Calculated properties

formula & space group & theory & result \\
\hline
Y2Pt4GaSn3 & P-4m2 & r²SCAN & average volume of yttrium atoms by Bader partitioning 17.0 Å³; average volume of platinum atoms by Bader partitioning 25.5 Å³; average volume of gallium atoms by Bader partitioning 15.2 Å³; average volume of tin atoms by Bader partitioning 19.3 Å³ \\
cubic Sr$_3$Cu$_4$Sn$_4$ & I-43m & r²SCAN & magnitude of the Cu quadrupole coupling constant 0.498 MHz; highest Cu NQR frequency 0.249 MHz; main component V$_{zz}$ of the EFG tensor at Sn -3.13 ×10²¹ V/m²; Sn quadrupolar asymmetry parameter η$_Q$ 0.00 \\
rhombohedral ThReI & R-3m & r2SCAN+rVV10 & real dielectric function ε$_1$(633 nm) 10; imaginary part of the dielectric constant at a wavelength of 633 nm 9.6 \\
orthorhombic PdInGa & Pnma & r²SCAN & unscreened plasma frequency 5.49 eV; √⟨v_F²⟩ 7.95 ×10⁵ m/s; electrical resistivity times electron MFP 13.9 ×10⁻¹⁶ Ω m²; ω$_p$,min 4.41 eV; maximum plasma frequency 6.18 eV; figure of merit ρλ along the optimal transport axis 11.4 ×10⁻¹⁶ Ω m² \\